orthorhombic CuZn5 in Amm2; r2SCAN; Cu 3d electron count per atom (filled states): 9.8; occupied Cu 3d band center relative to the Fermi level: -3.44 eV; Zn 3d electron count per atom (filled states): 10; occupied Zn 3d band center relative to the Fermi level: -8.03 eV
monoclinic Ce4TiO4Se4 in C2/m; r2SCAN; O 2p electron count per atom (filled states): 4.7; occupied O 2p band center relative to the Fermi level: -4.89 eV; Se 4p electron count per atom (filled states): 4.6; occupied Se 4p band center relative to the Fermi level: -2.80 eV
Ba2AuGa7 in P-4m2; r2SCAN; Ga 4p electron count per atom (filled states): 2.3; occupied Ga 4p band center relative to the Fermi level: -3.12 eV
orthorhombic Ni4Ge3Te in Pmm2; r2SCAN; Te 5s electron count per atom (filled states): 1.8; occupied Te 5s band center relative to the Fermi level: -12.78 eV; Te 5p electron count per atom (filled states): 4.1; occupied Te 5p band center relative to the Fermi level: -4.94 eV
orthorhombic CaYGa6 in Pmm2; r2SCAN; Y 4d electron count per atom (filled states): 2.2; occupied Y 4d band center relative to the Fermi level: -2.34 eV; Ga 4s electron count per atom (filled states): 1.1; occupied Ga 4s band center relative to the Fermi level: -6.16 eV; Ga 4p electron count per atom (filled states): 2.1; occupied Ga 4p band center relative to the Fermi level: -3.58 eV
rhombohedral palladium monotelluride in R3m; r2SCAN; Pd 4d electron count per atom (filled states): 9.2; occupied Pd 4d band center relative to the Fermi level: -3.46 eV; Te 5s electron count per atom (filled states): 1.8; occupied Te 5s band center relative to the Fermi level: -12.03 eV; Te 5p electron count per atom (filled states): 4.1; occupied Te 5p band center relative to the Fermi level: -3.80 eV
triclinic C15H15NO4S in P-1; r2SCAN+rVV10; C 2p electron count per atom (filled states): 2.8; band center ε_2p − E_VBM of occupied C states: -4.72 eV; H 1s electron count per atom (filled states): 0.7; band center ε_1s − E_VBM of occupied H states: -5.47 eV; O 2p electron count per atom (filled states): 4.7; band center ε_2p − E_VBM of occupied O states: -4.13 eV
tetragonal Ca2NiIr3Ge4 in P-4m2; r2SCAN; Ni 3d electron count per atom (filled states): 8.9; occupied Ni 3d band center relative to the Fermi level: -2.13 eV; Ir 5d electron count per atom (filled states): 8.2; occupied Ir 5d band center relative to the Fermi level: -3.14 eV; Ge 4s electron count per atom (filled states): 1.5; occupied Ge 4s band center relative to the Fermi level: -9.49 eV